formula	space group	method	computed band gap [eV]
Ba2MgFeO6	Fm-3m	r2SCAN+U	0.00
PuAsOSe2	Pccm	HSE06 hybrid DFT	0.00
BaRu2Sb2	I4/mmm	HSE06 hybrid DFT	0.00
FeP₂O₇	#14	r2SCAN+U	0.00
Rb2AgHgF6	Fm-3m	HSE06 hybrid DFT	0.68
Al₂CuIr₂VTi₂	#115	r2SCAN meta-GGA	0.00
Na2SiSe4	C2/m	HSE06 hybrid DFT	1.74
Pt₂BiTe₂	#194	r2SCAN+rVV10	0.00
Sn₂Ga₃Ca₃O₁₂	#230	HSE06 hybrid DFT	0.00
C₁₂H₁₆N₂O	#2	HSE06 hybrid DFT	3.75
HfTe	#129	HSE06 hybrid DFT	0.00
Cs2Au2SeS	Amm2	r2SCAN+rVV10	2.09